| formula | case | theory | remark | adsorbate binding energy (negative = attractive) [eV] |
|---|---|---|---|---|
| IrCl(CO)3 on CH3-precovered Ir(111) (5.8 CH3/nm²) | 1.03 nm² cell | optB88-vdW//rev-vdW-DF2 | the same calculation in rev-vdW-DF2 missed its lab check on clean surfaces; an adsorbed state may be short-lived | -2.18 |